{"compound": "gaseous tantalum pentafluoride (TaF5)", "system": "Ta atom (bonded to 5 F), isolated molecule", "method": "all-electron r²SCAN ΔSCF on r²SCAN+rVV10 geometries", "remark": "its lab check passed, but lacked some of these elements; less sure for a transition metal in a compound", "core-level Ta 4f7/2 binding-energy shift (relative to Ta bonded to 5 Cl in gaseous TaCl5) [eV]": 1.85}
{"compound": "non-polar orthorhombic (Pbcn) HfO2 with N on 1.56% of the anion sites and H on 1.56% of the anion sites", "system": "stress-free, Hf32O62NH cell", "method": "HSE06 on r²SCAN+rVV10 geometries", "remark": "not checked against measurements", "highest filled level relative to the polar Pca21 phase's (aligned at the anions) [eV]": 0.14, "lowest empty level relative to the polar Pca21 phase's (aligned at the anions) [eV]": 0.15}
{"compound": "amorphous oxide of In and Zn in the atomic ratio 1:1", "system": "O atom (neighbours Zn at 2.03 Å (which has 4 O), In at 2.18 Å (4 O), In at 2.42 Å (5 O), In at 2.42 Å (6 O); 2.07 Å from the defect) at an O vacancy (charge +2; the missing O was bonded to 1 In and 2 Zn; nearest metals Zn at 2.0 Å, Zn at 2.1 Å, In at 2.2 Å, Zn at 3.4 Å and Zn at 3.6 Å)", "method": "HSE06 ΔSCF on r²SCAN geometries", "remark": "not checked against measurements; a learned potential made the glass; without the cell's charged background, about 0.2 eV higher per unit of positive charge", "core-level O 1s binding-energy shift (relative to its element's mean in the defect-free film) [eV]": 0.23}
{"compound": "beta-gallium oxide", "system": "Pb_Ga, on the Ga site with 6 O neighbours at a mean 2.00 Å, net spin 1 μB at charge 0 and 0 μB at charge -1", "method": "r2SCAN", "remark": "one charge is never the lowest (negative U)", "mass-weighted displacement ΔQ between the charge states (0/-1) [amu^½ Å]": 2.14, "largest displacement of an atom between the charge states (0/-1) [Å]": 0.18}
{"compound": "pristine cobalt (0001) substrate", "system": "surface Co atom (bonded to H and 9 Co, and to P of the adsorbate; 0.1 Å above the adsorbate-free surface's top heavy atom) beside intact adsorbed PH3, coverage 1.19 per nm²", "method": "RPBE ΔSCF on r²SCAN+rVV10 geometries", "remark": "its lab check passed, but had no case like this; at best metastable, as a reacted form is lower; about the mean of a spin-split line", "core-level Co 2p3/2 binding-energy shift (relative to the substrate's own line) [eV]": 0.03}
{"compound": "inward oxygen diffusion at MoSi2(112) (tetragonal phase, Si-terminated)", "system": "the most weakly bound atom of an adsorbed layer of 9.7 O atoms/nm² (8 per cell), with the others left on the surface, from its most stable site on the surface to that up to 2.15 Å deep", "method": "r²SCAN+rVV10 + harmonic transition-state theory on rescaled rev-vdW-DF2 geometries and vibrations", "remark": "not checked against measurements; the layer reconstructs the surface, and other reconstructions may be lower; metastable, as a structure with another adatom moved lies lower", "log10 of the rate constant in s⁻¹ (200 °C)": -3.1, "log10 of the rate constant in s⁻¹ (300 °C)": -0.3, "log10 of the rate constant in s⁻¹ (400 °C)": 1.7}
{"compound": "a free-standing (111) film of 6 cation layers cut from polar orthorhombic (Pca21) ZrO2", "system": "polar axis c, with 1 × (OH⁻ added on the positive face and H⁺ added on the negative face), doped with 2 La for Zr and 1 O vacancy per 46 Å² cell, dopants in the middle layers", "method": "r²SCAN+rVV10", "remark": "not checked against measurements; the doped film is only metastable", "mean effective coordination number of La": 7.8, "mean bond length of La [Å]": 2.447, "mean Bader charge of La [e]": 2.16, "shortest distance from La to La [Å]": 3.72, "shortest distance from La to O vacancy [Å]": 3.58, "mean change in the bond vectors far from the dopants [Å]": 0.08}
{"compound": "Si(100)-2×1 fully covered by H-Si-Si-H dimers", "system": "one impact of a neutral 25 eV Xe atom, incident along the normal, on a line that passes 1.92 Å from Si 1.2 Å below the top and 0.14 Å from Si 2.5 Å below the top, slab at 0 K, depths below the host's highest atom, negative above it", "method": "r²SCAN molecular dynamics", "remark": "one trajectory, not a mean", "kinetic energy of the slab (at 63.9 fs) [eV]": 1.41, "kinetic energy of the slab (at 68.3 fs) [eV]": 2.39, "kinetic energy of the slab (at 162.4 fs) [eV]": 3.89, "kinetic energy of the slab (at 279 fs) [eV]": 6.32, "kinetic energy of the slab (at 404.4 fs) [eV]": 4.48, "kinetic energy of the slab (at 571.6 fs) [eV]": 2.78}
{"compound": "amorphous In-Ga-Zn oxide (In:Ga:Zn = 3:2:1)", "system": "In atom (bonded to 5 O; 3.79 Å from the defect) at interstitial H (charge -1; as H on metal; nearest metals In at 1.9 Å, In at 1.9 Å, Zn at 2.3 Å, In at 2.7 Å and Ga at 3.3 Å)", "method": "LAK on r²SCAN geometries", "remark": "such values missed their lab check, which had only other elements; a learned potential made the glass; usually not the lowest form at this charge", "quadrupole coupling C_Q of ¹¹⁵In [MHz]": -246}
{"compound": "TaN", "space_group": "P-6m2", "system": "Pd on N's site", "method": "r2SCAN", "remark": "not checked against measurements", "solution energy (against bulk Pd and N2) [eV]": 10.31}
{"compound": "monoclinic hafnium oxide", "system": "Zr_Hf-C_O complex, charge +3, spin 1/2, on the O site with 3 Hf at a mean 2.08 Å, about C1 symmetry, nucleus: Zr with 6 O at 2.01 to 2.22 Å and 1 C at 2.63 Å, part of the defect, 2.63 Å from the atom with the most spin", "method": "PBEsol on HSE06 geometries", "quadrupole coupling eQVzz/h of ⁹¹Zr [MHz]": 47.3, "net spin on the atom (in its Voronoi cell) [electrons]": 0.010}
{"compound": "a-SiO2 with 4.1 OH/nm²", "system": "reaction O-H* + O-Cu(dmap)* → (O)2Cu* + Hdmap (later ligand exchange; following O-H* + Cu(dmap)2 → O-Cu(dmap)* + Hdmap; the grafted Cu is bonded to one O of the surface; dmap = 1-dimethylamino-2-propoxo), 1.45 nm² cell", "method": "r²SCAN+rVV10", "remark": "this method missed its lab check on barriers; may be largely strain; one patch of a glass that a learned potential made", "activation barrier (from the start of the path) [eV]": 0.20, "reverse barrier (from the adsorbed products) [eV]": 0.38, "overall barrier (largest rise from any state to a later one, desorption included) [eV]": 2.83}
{"compound": "an N vacancy near the interface of Si3N4 on GaN(1-100)", "system": "0.5 Å into the GaN from interface 2, at a site bonded to 3 Ga + 1 Si", "method": "TASK", "remark": "one site in one model; the same calculation in HSE06 missed its lab check", "transition level above valence band of GaN (+1/0) [eV]": 1.92, "transition level above valence band of GaN (0/-1) [eV]": 2.00}
{"compound": "gaseous CoCl(tmeda)", "system": "name: chloro(tetramethylethylenediamine)cobalt", "method": "G0W0@ωB97X-D3(BJ)//ωB97X-D3(BJ)", "remark": "not checked against measurements", "binding energy of occupied level 1 (counted from the highest, with levels of like energy grouped) [eV]": 5.5, "binding energy of occupied level 2 (counted from the highest, with levels of like energy grouped) [eV]": 5.8, "binding energy of occupied level 3 (counted from the highest, with levels of like energy grouped) [eV]": 6.0, "binding energy of occupied level 4 (counted from the highest, with levels of like energy grouped) [eV]": 6.7, "binding energy of occupied level 5 (counted from the highest, with levels of like energy grouped) [eV]": 7.2, "binding energy of occupied level 6 (counted from the highest, with levels of like energy grouped) [eV]": 7.4}
{"compound": "surface step SiH2Cl2* → SiH2Cl* + Cl* on the Ni termination of δ-Ni2Si(100) (cell axes b < a < c) covered beforehand with 5.7 CO per nm²", "system": "1.05 nm² cell", "method": "harmonic transition-state theory on RPBE//rev-vdW-DF2", "remark": "the layer rearranges into a higher form than its reference, and a lower one may exist; the barrier may be too high, as the path starts above the reactants' lowest state; the saddle has no imaginary mode on a rigid slab; the barrier may be too low, as DFT didn't follow the whole path", "log10 of the backward rate constant in s⁻¹ (300 °C, per site at unit coverages)": 3.0}
{"compound": "H_i in a-In-Hf-Zn-O (In:Hf:Zn = 3:1:2)", "system": "145-atom sample no. 1, Fermi level at the conduction band minimum, against ½H2", "method": "HSE06 (relaxed in HSE06)", "remark": "a learned potential made the glass; not checked against measurements", "formation energy at the most stable site (charge +1) [eV]": -0.75, "formation energy at the most stable site (charge -1, counting only the hydride at -1) [eV]": 0.09, "formation energy at the most stable site (charge -1, as a hydroxyl beside two trapped electrons) [eV]": -0.68}